Computed values

At the PBEsol level, Ca4Ga2Al (R-3m) shows an E_f of -0.3 eV atom⁻¹.

According to HSE06, a titanium dopant on a zirconium site in Zr4Ru7Si6 (Im-3m) (substitution level 1/8) has a density of electronic states g(E) within roughly 0.4 eV on either side of the Fermi level of 0.315 states/eV per atom.

At the v2-sregTM level, the (010) surface of Y2Ni2Sn (Immm) (11.1 Å film) shows a density of electronic states g(E) within roughly 0.2 eV on either side of the Fermi level of 0.727 states/eV per atom.

At the r2SCAN+rVV10 level, a neutral platinum antisite on the tantalum site in TaMoCo4Pt2 (Amm2) (supercell of 32 atoms) shows a density of electronic states g(E) within roughly 0.4 eV on either side of the Fermi level of 0.624 states/eV per atom, a spin polarization ratio near the Fermi energy of -0.61 %, a cell spin magnetic moment of 19.61 μB and a max. atomic spin moment ms of 1.636 μB.

According to r2SCAN, the (100) facet of InAl4PSb4 (I-4) (d_slab = 19.2 Å) has an IP of 5.2 eV.

According to rev-vdW-DF2, a sheet of ZrS2IBr (P-1) (1L) has an IP of 6.3 eV.

At the HSE12s level, a neutral strontium-site vacancy (site 2 of 4) in Sr10Bi4O3 (I4/mmm) (supercell of 34 atoms) (remark: doubtful) shows a density of electronic states g(E) within roughly 0.4 eV on either side of the Fermi level of 0.277 states/eV per atom.

According to r2SCAN, Y4Si3Ge3 (Cm) has an E_f of -0.8 eV atom⁻¹.

At the PBEsol level, MgCd3Zn2Te2Se4 (Cm) shows an electron effective mass of 0.09 m0.

According to BEEF-vdW, Ni7GaAs2 (I4/mmm) has a calculated energy gap of 0.0 eV.

According to PET-OMat-S+D3(BJ) (machine-learned potential), AlGaS2I2 (Pc) has a Hill-averaged shear modulus GH of 13.02 GPa, an E_VRH of 31.69 GPa, a highest zone-center phonon frequency of the computed cell of 426.3 cm^-1, an alloy formation enthalpy from the Pmn21 parent compounds GaSI and AlSI of 0.915 meV atom⁻¹ and a Poisson's ratio from the Hill-averaged bulk and shear moduli of 0.217.

According to r2SCAN+rVV10, an iron dopant on a germanium site in kesterite Cu2ZnGeTe4 (substitution level 1/4) has a cell spin magnetic moment of 4.002 μB and a max. atomic spin moment ms of 3.524 μB.

At the HSE06 level, the (10-10) surface of Zr6AlAs2 (P-62m) (6.3 Å film) shows a calculated energy gap of 0.0 eV.

According to HSE06+D3(BJ), a sheet of Hf2SeTe3 (Pm) (layer count 2) (remark: doubtful) has an IP of 5.0 eV.

At the PBEsol level, MnPd4Al5 (P4/mmm) shows a density of electronic states g(E) within roughly 0.2 eV on either side of the Fermi level of 0.448 states/eV per atom, a spin polarization ratio near the Fermi energy of -31.81 % and a max. atomic spin moment ms of 1.242 μB.

At the AM05 level, the (11-20) surface of LaCo2 (P6/mmm) (7.8 Å film) shows a WF of 2.8 eV.